As measured, PbTiO3 (tetragonal perovskite, P4mm) has a bulk modulus of 85.7 GPa (X-ray diffraction).
Task: estimate the r2SCAN+SOC result for cubic PTO.
Answer: bulk modulus K 197 GPa

In the lab, Cu (Fm-3m) shows a bulk modulus of 140 GPa (cold-drawn).
Q: What does r2SCAN give for fcc copper?
A: The bulk modulus K is 163 GPa.